DFT results

compound  space group  functional  ΔHf [eV atom⁻¹]
KBaFeO2  P4/nmm  r²SCAN  -1.7